Simulation summary

1. Na4P2S7 (Fmm2): r2SCAN+rVV10 computed energy gap 2.59 eV
2. Sr2AgO3 (Immm, no. 71): DFT-r2SCAN volume 15.7 A^3/atom
3. MnFe3B (Pm-3m, no. 221): DFT-r2SCAN largest atomic magnetic moment 3.85 μ_B, μ_0M_s 2.25 T, magnitude of the spin polarization at the Fermi level 41 %, energy by which FM order is favored over the best competing order 62.4 meV per magnetic atom
4. Mn2TaSi (Fm-3m, no. 225): DFT-PBE shear modulus μ 116 GPa, Young's modulus of elasticity 300 GPa